At the PBE level, rock-salt manganous sulfide (lattice parameters set to MnSe values) shows a DOS within ~0.2 eV of EF of 0.438 states/eV per atom, an average electron speed at the Fermi level of 4.645 10⁵ m/s, a near-EF spin polarization of 16.94 % and a largest single-site spin moment (m_max) of 4.190 μB. Measurements on unstrained MnS (α, Fm-3m) find an ordered moment of 5 μB (for Mn, low temperature, neutron diffraction). According to r2SCAN, CCrTe in Pmn21 has a DOS within ~0.2 eV of EF of 0.306 states/eV per atom, a near-EF spin polarization of 70.71 % and a largest single-site spin moment (m_max) of 2.706 μB. At the revPBE level, fcc metallic silver shows a bulk elastic modulus of 79 GPa. In the lab, it shows a bulk modulus of 100 GPa (fcc, commercial purity). According to PBE, AlGa4N6Y in Cm (remark: without LO-TO splitting) has a maximum zone-center phonon frequency (no LO-TO splitting) of 704 cm-1.